First-principles data

lead mercury zinc selenide PbHgZnSe3 in P3m1 | TASK | electron effective mass 0.21 electron masses